Computed values

LiNbO3-type GeO3Zn; r2SCAN, averaged at 300 K; average hole effective mass: 2.98 m0